Computed values

Formula; Space group; Case; Functional; Remark; Result; measured
In₂CTe(11-20) slab; R3m; 6.0 Å thick film; PBE+D3(BJ); -; electron affinity 4.4 eV; -
InAlN2; R3m; (11-20) surface, 8.3 Å film; HSE06@PBE; -; calculated bandgap 1.9 eV; Al0.5In0.5N (alloy, wurtzite, P63mc): optical gap 2.56 eV (film, sputtered on sapphire, degenerate n-type 10^20-10^21 cm-3, Burstein-Moss shifted)
ordered Al₀.₅Ga₀.₅N(11-20) slab; P3m1; 4.8 Å thick film; GGA-PBE; -; calculated minimum direct band gap 1.522 eV; -
AlTaO4; I-4m2; (100) surface, 3.8 Å film; HSE06@PBE; -; calculated bandgap 6.2 eV; -
BaReO₃; Pm-3m; O-site P, 1 in every 24 substituted; GGA-PBEsol; doubtful; density of states within about 0.4 eV of the Fermi energy 0.540 states/eV per atom; -
ordered Hf₀.₅Zr₀.₅Se₂; P-3m1; Se-site Sb (site 4 of 4), 4.17% Sb doping; rev-vdW-DF2; -; "a 3.749 angstrom; lattice constant c 24.52 angstrom; average nearest-neighbor distance at the 3-coordinate dopant site 2.886 angstrom; atomic volume change ΔΩ/Ω0 -0.535 %"; -
Ba3HfZr2O9; P2/m; neutral Hf-on-Zr antisite, 30-atom cell, from the pure elements; MACE-MPA-0 (machine-learned potential); -; formation energy -0.7 eV; -
Y₂Sc₄AlInN₈; Fmmm; -; DFT-LDA; -; electron effective mass 0.24 mₑ; -
LiAg₂Br₃; Cmmm; -; GGA-PBEsol; -; electron effective mass 0.21 mₑ; -
IrPtGe₂(100) slab; Pmn2₁; 9.1 Å thick film; r²SCAN; -; calculated bandgap 0.0 eV; -
wurtzite AlP(10-10) slab; P6₃mc; 13.4 Å thick film; GGA-PBE; -; ionization potential 5.7 eV; -
TiGaO₃; R3c; -; GGA-PBEsol; -; "volumetric mass density 5.393 g/cm³; average nearest-neighbor distance ⟨dNN⟩ 1.944 angstrom; a 5.094 angstrom; lattice constant c 13.61 angstrom; mean separation ⟨d⟩ between gallium and its 6 closest neighbors 2.041 angstrom; mean separation ⟨d⟩ between titanium and its 6 closest neighbors 2.033 angstrom"; -
α-SnO; P4/nmm; sheet, 1 layer; optB86b-vdW; -; ionization potential 5.6 eV; SnO (P4/nmm): ionisation energy 4.65 eV (film, p-type, measured in air, photoelectron spectroscopy in air)
TiO2; Pnma; (010) surface, 5.7 Å film; DFT-LDA; doubtful: it includes the strain energy of another functional's geometry; surface energy 0.4 J m⁻²; TiO2 (rutile, P42/mnm): mean surface energy 2.2 J/m² (calorimetry)
beta-Si3N4; P63/m; O substituting for N (site 1 of 2), 1 in 16; DFT-LDA; doubtful: it includes the strain energy of another functional's geometry; substitution energy 1.3 eV; -
K₂RhF₆; -; (10-10) surface slab, ~10 Å thick, outermost K replaced by Rb; AM05; -; largest on-site spin moment 0.644 Bohr magnetons; -
spinel MgIn₂O₄; -; neutral O-site vacancy, 28-atom supercell; AM05; -; "calculated largest eigenvalue gap in the neighborhood of the Fermi level 0.968 eV; calculated HOMO-LUMO energy gap ΔEHL 0.968 eV"; -
CuSnO₂; P4mm; Cu-site Ga, 25% Ga doping; rev-vdW-DF2; -; density of states within about 0.4 eV of the Fermi energy 0.182 states/eV per atom; -
Si; Cmcm; -; GGA-PBEsol; -; "a 3.827 angstrom; lattice constant b 6.623 angstrom; lattice constant c 6.324 angstrom; volumetric mass density 2.328 g/cm³; average nearest-neighbor distance ⟨dNN⟩ 2.348 angstrom; mean separation ⟨d⟩ between silicon and its 4 closest neighbors 2.352 angstrom"; Si (Fd-3m): density 2.3 g/cm³ (298 K, rounded value)
InAl3Ga2As6; P3m1; -; HSE; -; calculated bandgap 1.2 eV; -
ordered Cd₀.₅Zn₀.₅Te; R3m; neutral interstitial Te, 28-atom supercell, referenced to the pure elements; r2SCAN+D3(BJ); doubtful: it includes the strain energy of another functional's geometry; formation energy 1.6 eV; -
Ga4AlB3N8; Pmm2; -; GGA-PBE; -; "a 2.930 angstrom; lattice constant b 5.901 angstrom; lattice constant c 8.551 angstrom"; -
Mo4S5TeSe2; Pm; -; DFT-LDA; -; V/N 19 A^3/atom; -
wurtzite CdSe(10-10) slab; -; 3.8 Å thick film; MS2; -; calculated bandgap 2.0 eV; bulk CdSe (P63mc): band gap 1.8 eV (0 K)